Formula & System & Theory & Remark & ¹⁷O quadrupolar coupling constant C_Q [MHz] \\
\hline
amorphous InGaZnO4 of low density (5.53 g/cm³) & O atom (bonded to 1 In and 2 Ga; 2.97 Å from the defect) at an O vacancy (charge +2; the missing O was bonded to 1 In and 2 Ga; nearest metals In at 2.3 Å, Ga at 2.5 Å, Zn at 2.9 Å, Ga at 3.1 Å and Ga at 3.5 Å) & LAK on r2SCAN geometries & such values missed their lab check; a learned potential made the glass & 3.45 \\